Calculated properties

## LuNiAl2 (Cmcm)
DFT-r2SCAN results
E_form: -0.68 eV/atom

## C15H13N3O4 (P21)
r2SCAN+rVV10 results
E_form: -0.12 eV/atom

## C3H4CdIN3S (P21/c)
r2SCAN+rVV10 results
E_form: -0.13 eV/atom

## RbNb3O6(TeO3)2 (Pbcm, orthorhombic)
DFT-r2SCAN results
E_form: -2.28 eV/atom